Mg2Au5 in C2/m, No. 12 was studied in DFT-r2SCAN, where its magnetic moment per atom equals 0.00 Bohr magnetons per atom. Within DFT-r2SCAN, EuIr4Al in Cmmm, No. 65 is found to have a magnetic moment per atom of 0.91 Bohr magnetons per atom. YBiTe3 in R3m, No. 160 was studied in DFT-PBE, where its magnetic moment per atom equals 0.00 Bohr magnetons per atom. rocksalt CdO was studied in DFT-r2SCAN, where its magnetic moment per atom equals 0.00 Bohr magnetons per atom. Within r2SCAN+rVV10, cubic Cs2NaSbCl6 is found to have a magnetic moment per atom of 0.00 Bohr magnetons per atom. HfRh3B in Pm-3m, No. 221 was studied in DFT-r2SCAN, where its magnetic moment per atom equals 0.00 Bohr magnetons per atom. Within r2SCAN+rVV10, Mg5GeAs2 in R-3m is found to have a magnetic moment per atom of 0.00 Bohr magnetons per atom. Within r2SCAN+U, corundum-type V2O3 in R-3c, No. 167 is found to have a magnetic moment per atom of 0.00 Bohr magnetons per atom. K2Mn2V9O17 in P1, No. 1 was studied in r2SCAN+U (remark: the magnetic order is undecided), where its magnetic moment per atom equals 0.23 Bohr magnetons per atom. Within DFT-r2SCAN, Ti2VRh3As3 in I-4m2, No. 119 (remark: the magnetic order is undecided) is found to have a magnetic moment per atom of 0.11 Bohr magnetons per atom. Within DFT-PBEsol, MnU2O6 in Immm, No. 71 (remark: the magnetic order is undecided) is found to have a magnetic moment per atom of 0.22 Bohr magnetons per atom. Within DFT-r2SCAN, CuAcOS in P4/nmm, No. 129 is found to have a magnetic moment per atom of 0.00 Bohr magnetons per atom.